Calculated properties

formula & symmetry & case & theory & remark & result \\
\hline
the aqueous cleavage of the Al-N bond of Al(OH)2(H2O)-NHAl(OH)2(H2O) (a cluster model of AlN) by NH2OH (by its O) & - & 3 further explicit waters, etchant at 1 mol/L, a path on which the metal first binds the new group & LC-ωPBE-D3(BJ)/SMD//B3LYP-D4 & this method missed its lab check; the change with temperature is unreliable; the metal has fewer neighbors than in many solids, so may react far more easily than its film; the metal may hold too few waters; ωB97M-V's barriers on metals are below measured ones; forms with a further bridge, which can be much lower, were left out & log10 of the Eyring rate per bond in s⁻¹ (80 °C, 1 mol/L of etchant) 2.7 \\
Zn$_{4}$SeS$_{3}$ & P-43m & sodium interstitial (Na$_{\mathrm{i}}$), chemically ordered alloy & r²SCAN with HSE06 band edges & a lower state may be missing & highest stable charge 1 e; lowest stable charge 0.00 e \\
thermal ALD of NiSi on Ni/Si-terminated NiSi(010) (axes b < a < c) from NiCp2, then SiH3CH3 & - & doses: 10 Pa for 2 s then 100 Pa for 10 s, with 5 s purges & a mean-field microkinetic model on RPBE//rev-vdW-DF2 (worse than guessing on published processes) & this model missed its lab check; may include a sideways shift of the top layer, which this method favours; growth from the precursor alone may be false; the model has no sink for the precursor's carbon, so any that stays limits growth; no growth of NiSi, with solid SiC favoured; that may be false, as this functional puts deposition too far uphill & net Ni growth per cycle (100 °C) 0.00 atoms/nm²; net Si growth per cycle (100 °C) 0.00 atoms/nm²; net Ni growth per cycle (200 °C) 0.00 atoms/nm²; net Si growth per cycle (200 °C) 0.00 atoms/nm²; net Ni growth per cycle (300 °C) 0.0099 atoms/nm²; net Si growth per cycle (300 °C) 0.020 atoms/nm² \\
Pt diffusion in bulk Cu & - & - & r2SCAN meta-GGA & this method missed its lab check & migration barrier of the pair of substitutional Pt and a vacancy on Cu sites 1.19 eV \\
Ni$_{2}$Si & Pnma & vacancy-mediated platinum diffusion, replacing nickel, paired with a nickel vacancy, b the shortest and c the longest axis & optB86b-vdW on r²SCAN geometries & not checked against measurements & solute-vacancy binding energy (positive if they attract) 0.18 eV \\
interstitial H near the interface of Al2O3 on In-terminated InP(001) & - & 4.4 Å into the amorphous Al2O3 from interface 1, the upper cation-terminated (001) face of InP against Al2O3, bonded to 1 O at charge +1, bonded to 2 Al at charge -1 & HSE06 hybrid DFT & one site in one model; one charge is only metastable; its depth differs with its charge; this method missed its lab check & transition level above valence band of InP (+1/0) 4.43 eV; transition level below conduction band of InP (+1/0) -3.11 eV; transition level above valence band of amorphous Al2O3 (+1/0) 5.95 eV; transition level below conduction band of amorphous Al2O3 (+1/0) -0.51 eV; transition level above valence band of InP (+1/-1) 2.52 eV; transition level below conduction band of InP (+1/-1) -1.20 eV \\
reactant complex of the gas-phase abstraction MoH2(EtCp)2 + CH3 → MoH2(cyclo[C(CH2CH2)CHCHCHCH])(EtCp) + CH4 & - & multiplicity: doublet & r²SCAN-D4//ωB97X-D3(BJ) & not checked against measurements & enthalpy at 298 K relative to the separated reactants -0.9 kJ/mol \\
gaseous Ge(dmae)2 & - & name: bis(2-dimethylaminoethoxo)germanium & G0W0@ωB97X-D3(BJ)//ωB97X-D3(BJ) & not checked against measurements & binding energy of occupied level 20 (counted from the highest, with levels of like energy grouped) 20.9 eV; binding energy of occupied level 21 (counted from the highest, with levels of like energy grouped) 23.2 eV; binding energy of occupied level 22 (counted from the highest, with levels of like energy grouped) 23.4 eV; binding energy of occupied level 23 (counted from the highest, with levels of like energy grouped) 28.5 eV; binding energy of occupied level 24 (counted from the highest, with levels of like energy grouped) 28.6 eV; binding energy of occupied level 25 (counted from the highest, with levels of like energy grouped) 29.5 eV \\